First-principles data

compound; space group; case; method; remark; E_form [eV]
ordered PbS0.75Te0.25; Cm, monoclinic; neutral vacancy on the S sublattice (V_S) (6-fold site), vs. pure elements, 32 atoms/cell; r²SCAN+rVV10; -; 2.62
Bi2Sb4S2Te7; P3m1, trigonal; neutral vacancy on the Bi sublattice (V_Bi) (next to 6 Te), vs. pure elements, 45 atoms/cell; rVV10; -; 2.23
Na3Ba3PBi2; P31m, trigonal; neutral vacancy on the Na sublattice (V_Na), vs. pure elements, 27 atoms/cell; r²SCAN+D3(BJ); -; 1.48
KAgCdS2; P2/c, monoclinic; neutral interstitial S (S_i), vs. pure elements, 30 atoms/cell; r²SCAN+SOC; doubtful: it includes the strain energy of another functional's geometry; 0.48
IrPd3Ni4Si8; Cm; neutral Pd vacancy (next to 2 Ni, 2 Pd and 6 Si), 32-atom cell, from the pure elements; DFT (r2SCAN); -; 2.10
MnCo3B2; Fmm2; neutral Mn-on-Co antisite (next to 4 B, 7 Co and 4 Mn), 36-atom cell, from the pure elements; SOGGA; doubtful: it includes the strain energy of another functional's geometry; -0.15
Mg2Pd4In3; P-3m1, trigonal; neutral vacancy on the In sublattice (V_In) (14-fold site), vs. pure elements, 36 atoms/cell; MACE-MPA-0 (machine-learned potential); -; 0.45
VWIr2; P4/mmm; neutral He interstitial, 32-atom cell, from the pure elements; DFT (r2SCAN); -; 4.98